Computed values

Zr at the Hf position (Zr_Hf) in polar orthorhombic hafnium dioxide (Pca21) (net spin 0 μB at charge 0 and 1 μB at charge -1) was studied in HSE06 + one-dimensional multiphonon theory (remark: from an extrapolated curve; such values missed their lab check badly, and real capture can be far faster), where its direct multiphonon capture cross-section at 300 K (electron capture at charge 0) equals 4.4e-15 cm², its direct multiphonon capture cross-section at 150 K (electron capture at charge 0) equals 5.2e-15 cm², its direct multiphonon capture cross-section at 450 K (electron capture at charge 0) equals 4.1e-15 cm², its direct multiphonon capture coefficient at 300 K (electron capture at charge 0) equals 3.7e-08 cm³/s and its activation energy of the capture cross-section near 300 K (electron capture at charge 0) equals 0.00 eV.